{"compound": "protolytic elimination of HCl from RuCl3F + HF to form RuCl2F2 in the gas phase", "method": "PBE0-D3(BJ)//ωB97X-D3(BJ)", "remark": "the same calculation in ωB97M-V missed its lab check on activation energies; a ground state's spin is unsure; spin-contaminated", "activation enthalpy ΔH‡ at 298 K for the singlet pathway from isolated reactants [kJ/mol]": 40.6}
{"compound": "clean (100)-oriented TiN surface", "system": "surface Ti atom (bonded to 5 N, and to Cl of the adsorbate; level with the adsorbate-free surface's top heavy atom; one of 3 alike) beside intact adsorbed InCl3, adsorption density 0.86 nm⁻²", "method": "r2SCAN ΔSCF on r2SCAN+rVV10 geometries", "remark": "its lab check passed, but had no case like this; partly dissociated, with a bond stretched by over 18%", "Ti 2p3/2 CLS relative to the substrate component [eV]": 0.40, "Ti 2p3/2 XPS shift due to initial-state effects, measured from the substrate's own peak [eV]": 0.51, "final-state component of the Ti 2p3/2 CLS (referenced to the substrate line) [eV]": -0.11}
{"compound": "intralayer B interstitial in free-standing monolayer InSe", "method": "dielectric-dependent range-separated hybrid r2SCAN", "lowest-energy charge state for a mid-gap Fermi level [e]": 1, "largest stable q (signed) [e]": 1, "minimum stable charge state [e]": -1}
{"compound": "wurtzite aluminum nitride", "space_group": "#186", "system": "Be_Al–V_N center, charge +1, spin 1/2, about Cs symmetry, nucleus: Al with 4 N at 1.88 to 1.91 Å, 3.11 Å from the atom with the most spin", "method": "r2SCAN on HSE06 geometries", "²⁷Al quadrupolar coupling constant [MHz]": -2.64, "integrated spin magnetization in the atom's Voronoi volume [electrons]": 0.003}
{"compound": "rhodium metal", "space_group": "#225", "system": "Mn solute atom at the (111) surface, surface: vicinal (332) (unreconstructed), step: B (close-packed, triangular microfacet), terrace width: 12.3 Å, line density: 1 Mn/8.0 Å of step, site: substitutional Mn_Rh in the step edge", "method": "RPBE on rescaled PBEsol geometries", "local magnetic moment on Mn [μ_B]": 3.8}
{"compound": "the aqueous cleavage of the Hf-N bond of HfF3-NH2 (a cluster model of the oxidised surface of a nitride of Hf) by HF with H3O⁺", "system": "3 further explicit waters, etchant at 1 mol/L, its parts already together, a path on which the metal first binds the new group", "method": "r2SCAN-D4/SMD//B3LYP-D4", "remark": "this method missed its lab check; includes the metal's uptake of water; the metal may hold too few waters", "ΔG_RC relative to isolated reactants (T = 25 °C) [kJ/mol]": -170.4, "Gibbs energy of activation for TS1 measured from the separated reactants (Hf-F formation and H transfer, 25 °C) [kJ/mol]": -149.5, "relative Gibbs energy ΔG of the intermediate (bond uncleaved, incoming non-water group bound to the metal, 25 °C, separated reactants as zero) [kJ/mol]": -187.5, "relative Gibbs energy of TS2 at 25 °C (Hf-N cleavage and 2 H transfers, separated reactants set to zero) [kJ/mol]": -141.9, "relative Gibbs energy of the post-reaction complex (25 °C, separated reactants as zero) [kJ/mol]": -234.1}
{"compound": "amorphous In-Ga-Zn-O (In:Ga:Zn = 4:1:1)", "system": "O atom (bonded to 4 In at 2.12 to 2.35 Å), no defects, quench #5", "method": "r2SCAN with semicore states", "remark": "such values missed their lab check; a learned potential made the glass", "¹⁷O quadrupolar coupling constant C_Q [MHz]": 1.88}
{"compound": "Mo", "space_group": "Im-3m", "system": "solute Sb on the (110) surface, unreconstructed, with the step along [1-11], on the vicinal (5 4 -1) surface with terraces 11.5 Å wide, one Sb per 8.1 Å of step", "method": "DFT (PBEsol)", "remark": "the same calculation in r2SCAN+rVV10 missed its lab check", "terrace-to-step segregation energy (lowest-energy site on each, positive for enrichment at steps) [eV]": 0.49, "change in step formation energy per unit length when Sb moves from a terrace site to a step site [meV/Å]": -60, "log₁₀ of the step/terrace Boltzmann population ratio per site at 25 °C (lowest-energy site of each, dilute limit)": 8.2, "log₁₀ of the step/terrace Boltzmann population ratio per site at 200 °C (lowest-energy site of each, dilute limit)": 5.2, "log₁₀ of the step/terrace Boltzmann population ratio per site at 400 °C (lowest-energy site of each, dilute limit)": 3.6}
{"compound": "isolated Ta(ads) on biaxially strained Cu(100) (ε = −3%, compressive)", "method": "RPBE", "remark": "not checked against measurements; functionals disagree on its spin", "lowest hopping diffusion barrier [eV]": 0.690, "exchange diffusion barrier with a surface atom [eV]": 0.493}
{"compound": "reaction Ni(CH2CHCH2)(Cp)* → Ni(CH2CHCH)(Cp)* + H* on Al/Ni-terminated NiAl(110) precovered with 12.8 Al per nm²", "system": "in-plane cell area 0.94 nm²", "method": "RPBE//rev-vdW-DF2", "remark": "the surface itself rearranges", "activation energy from the adsorbed reactant [eV]": 1.01, "saddle-point energy with respect to the gaseous reactant [eV]": 0.41}
{"compound": "GaF3(01-12) at its sixfold site", "system": "reaction Ga* + 3 F* + 3 Hacac(g) → Ga vacancy + Ga(acac)3(g) + 3 HF(g) at a top Ga atom (originally bonded to 6 F), 2.01 nm² cell", "method": "RPBE//r2SCAN+rVV10", "remark": "r2SCAN+rVV10 missed its lab check on which materials etch", "overall reaction energy per removed atom [eV]": 1.90}
{"compound": "Al7BN8", "space_group": "Cm", "system": "Pd on B's site, an ordered alloy", "method": "r2SCAN with HSE06 band edges", "lowest thermodynamically stable charge state [e]": -3}
{"compound": "Ga(CH3)3/GaSb(110) (clean surface)", "system": "associative (non-dissociative) adsorption at 0.63 nm⁻²", "method": "r2SCAN+rVV10", "remark": "at best metastable, as a reacted form is lower in r2SCAN+rVV10", "slab deformation energy [eV]": 0.16, "ΔE_def of the adsorbate [eV]": 0.44, "ΔE_int of the deformed adsorbate and slab [eV]": -1.48, "E_c^nl contribution to E_ads [eV]": -0.35}
{"compound": "α-Al2O3", "space_group": "R-3c", "system": "Co on Al's site, charge -2, spin 1, about C3 symmetry, nucleus: O with 3 Al at 1.78 to 1.90 Å and 1 Co at 2.18 Å, 2.18 Å from the atom with the most spin, mean of 3 alike", "method": "HSE06 hybrid DFT", "principal component of A(¹⁷O) with the smallest absolute value [MHz]": -15.3, "¹⁷O principal hyperfine coupling constant (middle by magnitude) [MHz]": -15.4, "largest-magnitude principal value of the ¹⁷O hyperfine tensor [MHz]": -24.0, "A_iso^core(¹⁷O) [MHz]": 1.33}
{"compound": "Sn-O bond breaking in Sn(CH3)2(OH)-OSn(OH)2CH3 by aqueous OH⁻, as a cluster model of a tin-oxo resist", "system": "3 additional explicit water molecules, 1 M etchant, hydrolysis", "method": "PBE0-D3(BJ)/SMD//B3LYP-D4", "remark": "this method missed its lab check; includes the metal's uptake of water; the metal may hold too few waters; forms with a further bridge, which can be much lower, were left out", "ΔG_RC relative to isolated reactants (T = 25 °C) [kJ/mol]": -17.5, "relative Gibbs energy of the post-reaction complex (25 °C, separated reactants as zero) [kJ/mol]": -16.7}
{"compound": "Co", "space_group": "Fm-3m", "system": "adsorbed atomic N on the (111) surface, unreconstructed, with the B step (close-packed, with a triangular microfacet), on the vicinal (332) surface with terraces 11.3 Å wide, one N per 7.3 Å of step, with N at the step, in an hcp hollow, bonded to 1 Co of the step's edge and 2 Co of the terrace", "method": "DFT (PBEsol)", "local magnetic moment on N [μ_B]": 0.1}
{"compound": "c-silicon", "system": "As_Si–S_Si center, charge +1, C3v symmetry, atom: the defect's S, with 3 Si as neighbours", "method": "PBEsol at r2SCAN's lattice", "Einstein wavenumber ν̃_E in the stiffest direction with the remaining atoms held fixed (supercell of 64 sites, one k-point) [cm-1]": 308}
{"compound": "the reaction Ti(N(CH3)2)2Cl2* → Ti(N(CH3)2)Cl2* + N(CH3)2* on Al-terminated γ-TiAl(110) precovered with 17.5 Al per nm²", "system": "1.37 nm² cell", "method": "rev-vdW-DF2", "remark": "this method missed its lab check on clean surfaces' barriers", "activation energy from the adsorbed reactant [eV]": 0.43, "saddle-point energy with respect to the gaseous reactant [eV]": -1.16, "TS energy shift, covered minus clean surface, gas-referenced [eV]": 0.50}
{"compound": "Al(CH3)2Cl* ⟶ Al(CH3)2* + Cl* on a 5.6 nm⁻² Cl-precovered, Al-terminated RuAl(100) surface", "system": "in-plane cell area 1.07 nm²", "method": "harmonic transition-state theory on r2SCAN+rVV10//rev-vdW-DF2", "remark": "the same calculation in rev-vdW-DF2 missed its lab check on clean surfaces' barriers; the search may have missed a lower arrangement of the layer; only an estimate, as no saddle converged; may be too fast, as any rise to the separated fragments isn't counted", "log10(k_f/s⁻¹) at 200 °C": -0.5, "log10(k_f/s⁻¹) at 300 °C": 1.8, "log10(k_f/s⁻¹) at 400 °C": 3.5}
{"compound": "monoclinic zirconium dioxide", "system": "Si_Zr–V_O center, charge 0, on the O site with 3 Zr at 2.05 to 2.16 Å, atom: Si with 3 O at 1.69 to 1.80 Å, part of the defect", "method": "PBEsol ΔSCF on r2SCAN geometries", "remark": "such values missed their lab check; the frozen core may make Si's shifts 10 to 20% too large", "Si 2p core-level binding energy shift relative to substitutional Si on the Zr site in charge state 0 [eV]": -1.57}
{"compound": "RuTi", "space_group": "#221", "system": "Ge_Ti center, Δμ_i ≤ 0 and vacancy E_f ≥ 0 as the only bounds on the rich limits, no limits from other compounds", "method": "r2SCAN meta-GGA", "remark": "not checked against measurements", "solution energy of Ge under Ru-rich conditions, relative to bulk Ge [eV]": -1.19, "solution energy of Ge under Ti-rich conditions, relative to bulk Ge [eV]": 0.51}
{"compound": "wurtzite ZnO(10-10) bearing 11.9 F per nm² after fluorination", "system": "reacted ClF3 (split into ClF2 (on O and Zn) and F (on Zn)), adsorption density 0.75 nm⁻²", "method": "r2SCAN on r2SCAN+rVV10 geometries", "remark": "the surface is metastable, as it has a lower form; other products may be lower", "adsorbate-induced VL shift vs. the surface before adsorption [eV]": -0.07}
{"compound": "bare monoclinic HfO2(-111)", "system": "Si atom (in C3H9Si; bonded to 3 C, and to O of the surface) of reacted SiMe3F (split into C3H9Si (on O) and F (on Hf)), coverage 0.76 per nm²", "method": "r2SCAN on r2SCAN+rVV10 geometries", "remark": "other products may be lower", "initial-state Bader charge of Si (no core hole) [e]": 2.90, "Q_Bader of Si (final state, incl. core-hole charge) [e]": 2.21, "core-hole-induced increase in the adsorbate's Bader electron count (overestimates CT)": 0.25}
{"compound": "an O vacancy near the interface of amorphous ZrO2 on amorphous Al2O3", "system": "0.1 Å into the amorphous Al2O3 from interface 1", "method": "r2SCAN meta-GGA", "remark": "one site in one model; shallow levels aren't counted; the defect moves or rebonds away from this site; a lower structure may be missing", "most stable defect charge state with the Fermi energy at the amorphous ZrO2 valence-band edge [e]": 2, "most stable charge state when E_F lies at the CBM of a-ZrO2 [e]": 1}
{"compound": "clean W(110)", "system": "band of the skeletal bend at CH bonded to two C and Ru (mixed with the bend of CH bonded to two C and Ru; skeletal bend at Ru bonded to five C and four W; the higher in wavenumber of 2 such; 2 modes per cell) at the reacting site after the step RuCp2 → Ru(C5H5)* + C5H5*, in-plane cell area of 1.1 nm²", "method": "rev-vdW-DF2", "remark": "such values missed their lab check in r2SCAN+rVV10; the product may have lower forms", "harmonic freq. (intensity-weighted avg.) [cm-1]": 811}
{"compound": "H_Al in Al3Ti(110) (Al termination, depth 5.4 Å)", "system": "H at the side of the vacancy, vacancy formation included", "method": "BEEF-vdW on rescaled rev-vdW-DF2 geometries", "remark": "the same calculation in rev-vdW-DF2 missed its lab check on pure metals", "substitution energy of H for Al, H from gaseous ½ H2, Al returned to solid Al [eV]": 2.37}
{"compound": "the gas-phase silylation Mo(CH2CHCH2)Cp(CO)2 + SiH2Cl2 → Mo(SiHCl2)Cp(CO)2 + CH3CHCH2", "method": "ωB97M-V//ωB97X-D3(BJ)", "remark": "not checked against measurements; part of the path wasn't followed, so the barrier may be higher", "activation enthalpy ΔH‡ at 298 K for the singlet pathway from isolated reactants [kJ/mol]": 92.3}
{"compound": "a-InGaO (In:Ga = 1:2)", "system": "O atom (bonded to 3 Ga; 2.50 Å from the defect) at an O vacancy (charge +2; the missing O was bonded to 1 In and 2 Ga; nearest metals Ga at 1.7 Å, Ga at 2.0 Å, In at 2.5 Å, Ga at 3.0 Å and Ga at 3.0 Å)", "method": "LAK on r2SCAN geometries", "remark": "such values missed their lab check; a learned potential made the glass", "¹⁷O quadrupolar coupling constant C_Q [MHz]": 5.41}
{"compound": "slab model of the orthorhombic Pca21 ZrO2 (111) surface (free-standing, 6 cation layers)", "system": "polar axis c, with 1 × (OH⁻ added on the positive face and H⁺ added on the negative face), doped with 1 Si for Zr per 46 Å² cell, dopants in the middle layers", "method": "one-shot HSE06 on r2SCAN+rVV10 orbitals and geometries", "remark": "not checked against measurements; sensitive to the arrangement of H; the k-mesh can miss a band edge", "IE (positive polar face) [eV]": 7.31, "IP (P⁻ surface) [eV]": 6.54, "electron affinity (EA) on the face with positive polarisation charge [eV]": 2.16, "EA (negative polar face) [eV]": 1.40, "computed band gap (counting any surface states) [eV]": 5.14}
{"compound": "cubic yttria", "system": "Ge_Y–H_i center, lowest-energy configuration for each charge state", "method": "HSE06 hybrid DFT", "remark": "not checked against measurements", "relaxation volume of the defect with charge +2, electron chemical potential at the VBM [Å³]": -6.4, "relaxation volume in charge state +2 with the Fermi level at the conduction band minimum [Å³]": 2.9, "minimum dE_f/dε over defect orientations for biaxial tensile strain in the (001) plane, q = +2, E_F at the VBM [meV/%]": 22, "max. slope of formation energy vs. (001) biaxial tensile strain across orientational variants of the defect, q = +2, E_F = VBM [meV/%]": 93, "strain derivative of the defect formation energy for uniaxial stress along [110] (tensile strain positive), charge state +2, E_F at the VBM, minimum over defect orientations [meV/%]": -12, "max ∂E_form/∂ε for [110] uniaxial stress, tension positive, maximum taken over orientations, charge state q = +2, ε_F = VBM [meV/%]": 47}
{"compound": "Al(CH3)Cl2 adsorbed on Al-terminated D023-ZrAl3(110)", "method": "r2SCAN+rVV10//rev-vdW-DF2", "remark": "the same calculation in rev-vdW-DF2 missed its lab check on binding energies", "free energy of adsorption with harmonic vibrational contributions at 200 °C and 10 Pa [eV]": -0.74, "free energy of adsorption with harmonic vibrational contributions at 300 °C and 10 Pa [eV]": -0.48, "free energy of adsorption with harmonic vibrational contributions at 400 °C and 10 Pa [eV]": -0.22}
{"compound": "Si dangling bond (backed by two Si and one O) with added F near the interface of HfO2/SiO2 on Si(001) (model 2)", "system": "interface 1 (SiO2 on the upper Si(001) face), 0.6 Å into the Si", "method": "HSE06 hybrid DFT", "remark": "one site in one model; shallow levels aren't counted; a lower structure may be missing", "q for all E_F within the Si band gap [e]": 0.00}